SnSiS₂Se₂ (C2, #5), Bi_Si defect, under +3% of biaxial strain in the (001) plane ({110} on the underlying tetragonal axes), 1 in 5; DFT-PBE; net magnetic moment of the simulation cell (spin only): 1 μ_B; highest spin moment of any atom: 0.267 μ_B
antifluorite K₂O (Fm3̄m, #225), N_O defect, 1 in 8; DFT-PBEsol; net magnetic moment of the simulation cell (spin only): 1 μ_B; highest spin moment of any atom: 0.841 μ_B
β-AlGaO₃ (C2/m, #12), Zn_Al defect, 16.7% Zn; PBE+D3(BJ); net magnetic moment of the simulation cell (spin only): 1 μ_B; highest spin moment of any atom: 0.120 μ_B
InAlN₂ (R3̄m, #166), neutral V_In defect, under -0.5% of biaxial strain in the (0001) plane (on the ordered crystal's own axes), 28-atom cell; DFT-PBEsol (remark: doubtful: the moment doesn't fit the electron count, so bands are partly filled on this k-mesh); net magnetic moment of the simulation cell (spin only): 0.630 μ_B; highest spin moment of any atom: 0.047 μ_B
SnSiO₄ (C222₁, #20), Ga_Sn defect, 1 in 4; DFT (r2SCAN); net magnetic moment of the simulation cell (spin only): 1 μ_B; highest spin moment of any atom: 0.133 μ_B
Sr₂RuHfO₆ (I4/m, #87), F_O defect (4-fold site), 16.7% F; DFT (LDA); net magnetic moment of the simulation cell (spin only): 0.896 μ_B; highest spin moment of any atom: 0.649 μ_B
K₃TaO₈ (I4̄2m, #121), Ti_Ta defect, 1 in 4; r²SCAN+D3(BJ); net magnetic moment of the simulation cell (spin only): 1 μ_B; highest spin moment of any atom: 0.111 μ_B